Rb2Pb2Sn2O7 (P-3) by DFT (PBEsol) → ΔE_f -1.47 eV per atom
O3-type CrNaS2, Va_Cr⁰, supercell of 28 atoms by optB88-vdW → net spin magnetic moment per cell 15 μ_B, highest spin moment of any atom 2.709 μ_B
As2Fe2K(101) surface (I4/mmm), film thickness 7.1 Å by DFT (PBEsol) → net magnetization 0.62 μB per atom
TaNbCN (P3m1) by r2SCAN meta-GGA → electronic DOS in a window of about ±0.4 eV centered on the Fermi energy 0.487 states/eV per atom
PbSi3C3Sn, sheet by r2SCAN meta-GGA (remark: doubtful) → electronic DOS in a window of about ±0.4 eV centered on the Fermi energy 0.187 states/eV per atom
NiAs-type STi(10-10) surface, film thickness 5.6 Å by DFT (PBE) → electronic DOS in a window of about ±0.2 eV centered on the Fermi energy 0.614 states/eV per atom
zinc-blende GaSb (F-43m), (110) surface, 8.6 Å film by DFT-LDA → surface energy per unit area 0.64 J/m²
Al2NP(11-20) surface (P3m1), film thickness 5.2 Å by PBE+D3(BJ) → IP 5.36 eV
Fe3Pt, slab model of the (111) surface, approximately 11 Å thick by DFT (PBE) → workfunction 4.95 eV
Cu3InO2 (R-3m) by DFT (PBEsol) → lattice parameter along the a axis 5.697 Å, lattice constant c 9.752 Å, ρ 6.133 g/cc, average nearest-neighbour interatomic distance 1.936 Å, minimum interatomic distance 1.836 Å
Sn5SiGe6 (P31m) by PET-OMat-S (machine-learned potential) → volume per atom 28.4 Å³/atom
Mg3O8Zn5 (P3m1), Y_Mg (site 1 of 3), 1/9 substitution by DFT (PBEsol) → lattice parameter along the a axis 3.306 Å, lattice constant c 20.47 Å, avg. dopant–NN distance (4 neighbors) 2.148 Å, atomic volume change ΔΩ/Ω_0 2.112 %
SiSn (Cm) by PW91 → volume per atom 27.9 Å³/atom
GeO4Si(010) surface (Cmmm), film thickness 9.2 Å by DFT-LDA → CBM depth below vacuum 5.72 eV
GeSiTi2 (C2/m), Sb_Si, 1/7 substitution by r2SCAN meta-GGA → electronic DOS in a window of about ±0.4 eV centered on the Fermi energy 0.578 states/eV per atom
MoS2Se2W (P3m1), Va_S⁰ (site 1 of 4), 36-atom host supercell, chemical potentials taken from the elemental phases by PET-OMat-S+D3(BJ) (machine-learned potential) → formation enthalpy 3.50 eV